First-principles data

Compound	System	Method	Remark	Fermi level above the 4H-SiC VBM at which charge states +2 and 0 have equal formation energy [eV]	Fermi level above the 4H-SiC VBM at which charge states +1 and 0 have equal formation energy [eV]
Si dangling bond (backed by three C) with added NH2 near the interface of nitrided SiO2 on the polar faces of 4H-SiC	0.7 Å into the 4H-SiC from interface 1, the Si face, (0001), of 4H-SiC against nitrided SiO2	HSE06 hybrid DFT	one site in one model; one charge is only metastable; a lower structure may be missing; the passivant also bonds to other atoms; its rebonding leaves an atom further out short of a bond; its depth differs with its charge; this method missed its lab check	-0.44	-2.52